DFT results

| crystal | space group | method | remark | result |
|---|---|---|---|---|
| Cu3Fe/a-ZrO2 interface | - | r²SCAN | a learned potential made the glass; this method failed a lab check: effective work function on HfO₂ | effective work function 4.07 eV |
| Im-3m Mo(100) on P42/mnm MnF2(100) | - | r2SCAN+rVV10 | this method failed a lab check: work of separation | work of separation 1.55 J/m² |
| NaF (100)/ferroelectric orthorhombic HfO2 (100) interface | - | r2SCAN+rVV10 | - | work of separation 0.853 J/m²; shortest distance across 2.13 Å; interface dipole -2.63 eV |
| InAs/AlGaSb (Al content 25%) interface on a (110) GaSb substrate | - | HSE06 with spin–orbit coupling | - | electron barrier from the first layer into the second 1.13 eV; hole barrier from the first layer into the second -0.497 eV; calculated first layer's gap 0.253 eV; calculated second layer's gap 0.886 eV |
| Fm-3m BaSe(100) on R-3m SrCN2(01-12) | - | r2SCAN+rVV10 | - | work of separation 0.474 J/m²; shortest distance across 2.81 Å; interface dipole 0.259 eV |
| W5Si3 (100)/CdP2 (010) contact | - | r2SCAN+rVV10 with HSE06 band edges | this method failed a lab check: a barrier's change between two metals on one substrate | electron barrier 1.03 eV; hole barrier 1.09 eV |
| Pd (100)/ZnTe (100) interface | - | r2SCAN+rVV10 | this method failed a lab check: work of separation | work of separation 2.45 J/m² |
| Ni (111)/KNdS2 (0001) interface | - | r2SCAN+rVV10 | - | shortest distance across 3.18 Å; interface dipole 2.59 eV |
| GaAs/InGaAs (In content 12.5%) interface on a (001) In0.125Al0.875As substrate | - | HSE06 with spin–orbit coupling | - | electron barrier from the first layer into the second -0.136 eV; hole barrier from the first layer into the second 0.0200 eV; calculated first layer's gap 1.14 eV; calculated second layer's gap 1.02 eV |
| LiF (100)/cubic BN (110) interface | - | r2SCAN+rVV10 | - | work of separation 0.432 J/m²; shortest distance across 1.50 Å; interface dipole -1.40 eV |
| Ir(111) on CaSnO3(001) (orthorhombic perovskite structure) | - | r2SCAN+rVV10 | - | spacing 1.90 Å |
| intermetallic ScZr | #187 | r²SCAN | - | density 4.72 g/cm³; energy above competing phases 37 meV/atom; cohesive energy 4.83 eV/atom; states at Fermi level 1.26 per eV per atom |
| MoTe2/Mo0.25W0.75Se2 bilayer | - | r2SCAN+rVV10 with HSE06 band edges | - | electron barrier from the lower sheet into the upper -0.128 eV |
| Li (110)/NbP (101) interface, lattice match 4 | - | r2SCAN+rVV10 | - | shortest distance across 2.27 Å; contact potential -2.15 eV |
| BL SnSeS | - | r2SCAN+rVV10 | - | normal stiffness 43.5 GPa/nm; shear stiffness 15.7 GPa/nm; gap between the layers' outermost nuclei 3.07 Å |
| Pm-3m AuZn(110) on Ibam Ba2ZnAs2(010) | - | r2SCAN+rVV10 with HSE06 band edges | this method failed a lab check: a barrier's change between two metals on one substrate | electron barrier 0.406 eV; hole barrier 0.710 eV |
| PtSi (101)/CaGa4O7 (110) interface | - | r2SCAN+rVV10 | - | shortest distance across 1.66 Å; interface dipole 0.942 eV |
| InN (10-10)/GdTaO4 (001) | - | r2SCAN+rVV10 with HSE06 band edges | 4f levels left out | valence offset (film less substrate) 2.56 eV; conduction offset (film less substrate) -2.36 eV |
| Gd3NbO7 (100)/Ta3N5 (001) | - | r2SCAN+rVV10 with HSE06 band edges | 4f levels left out | valence offset (film less substrate) -1.66 eV; conduction offset (film less substrate) 0.361 eV |
| KNbO3/La0.5Y0.5ScO3 interface on a (001) KNbO3 substrate | - | a dielectric-dependent hybrid with spin–orbit coupling | this method failed a lab check: barrier for electrons | electron barrier from the first layer into the second 3.23 eV |
| WS2/MoTe2 bilayer | - | r2SCAN+rVV10 | - | binding energy 17.4 meV/Å²; spacing 3.66 Å; interface dipole 0.0561 eV |
| PtSi on a BeTe (110) substrate | - | r2SCAN with HSE06 band edges | this method failed a lab check: a barrier's change between two contacts on one III–V crystal; this method failed a lab check: a barrier's change between two nitrides or other such compounds on Si or Ge | electron barrier 1.72 eV; hole barrier 0.685 eV |
| RbErO2 (0001)/ZnRh2O4 (111) interface | - | r2SCAN+rVV10 | - | work of separation 1.37 J/m²; shortest distance across 1.86 Å; interface dipole -3.33 eV |
| MoSe2 (0001)/HfSiO4 (100) | - | r2SCAN+rVV10 with HSE06 band edges | - | valence offset (film less substrate) 3.46 eV; conduction offset (film less substrate) -2.43 eV |
| CdTeI | C2/m | HSE06 with spin-orbit coupling where it matters, over all directions | - | electron effective mass 0.28 m_e |
| Bi (01-12)/CrB (010) interface | - | r2SCAN+rVV10 | - | work of separation 2.56 J/m²; shortest distance across 2.72 Å; contact potential -0.191 eV |
| NaBr (100)/MgAl2C2 (0001) | - | r2SCAN+rVV10 with HSE06 band edges | - | valence offset (film less substrate) -2.80 eV; conduction offset (film less substrate) 0.00826 eV |
| hexagonal Co (10-11)/YAlO3 (110) interface | - | r2SCAN+rVV10 | this method failed a lab check: work of separation | work of separation 1.51 J/m² |
| LaSi2 on a GaSb (100) substrate | - | r2SCAN with HSE06 band edges | this method failed a lab check: a barrier's change between two contacts on one III–V crystal; this method failed a lab check: a barrier's change between two nitrides or other such compounds on Si or Ge | electron barrier -0.117 eV; hole barrier 0.655 eV |
| Ti (10-10)/CaGa4O7 (100) interface | - | r2SCAN+rVV10 | - | shortest distance across 1.95 Å; interface dipole -0.221 eV |
| BeTe (100)/BaSiO3 (001) | - | r2SCAN+rVV10 with HSE06 band edges | - | valence offset (film less substrate) 4.05 eV; conduction offset (film less substrate) -0.0269 eV |
| Mo (100)/ferroelectric orthorhombic HfO2 (100) interface | - | r2SCAN+rVV10 | - | shortest distance across 2.03 Å; interface dipole -0.430 eV |